crystal & space group & system & functional & remark & result \\
\hline
tetragonal Al₄CoRh₅ & P4/mmm & - & DFT-PBEsol & - & net magnetization 0.29 μB per atom \\
orthorhombic ScY₃O₆ & Cmc2₁ & neutral vacant Sc site (VSc), 40 atoms per supercell & r2SCAN+D3(BJ) & - & total spin magnetic moment of the cell 3 Bohr magnetons; largest atomic spin magnetic moment 0.739 Bohr magnetons \\
monoclinic CdCs₂AsH (010) surface & P2₁/m & 4.5 Å slab & DFT-r2SCAN & - & E_vac − E_VBM 2.86 eV \\
monoclinic Sn₂Au₃Sb₂ (110) surface & C2/m & 8.1 Å slab & DFT-HSE06 & doubtful: it includes the strain energy of another functional's geometry & surface formation energy 0.47 J/m² \\
trigonal Zn₅CdS₂Se₄ & P3m1 & Se-site P (PSe) (site 1 of 4), 1 of 12 replaced & DFT-HSE06 & - & theoretical largest energy gap near the Fermi level 2.166 eV; theoretical energy of the lowest unoccupied state relative to the highest occupied state 0.000 eV \\
rhombohedral Ba₄N₂HBr (112̄0) surface & R3̄m & 4.0 Å slab & DFT-PBEsol & - & surface formation energy 0.27 J/m² \\
B3AlNAs3 & Amm2 & - & GW (G0W0 from HSE06) & - & theoretical energy band gap 1.01 eV \\
hexagonal Cu₂Hf (101̄1) surface & P6/mmm & 11.2 Å slab & DFT-r2SCAN & - & theoretical energy band gap 0.00 eV \\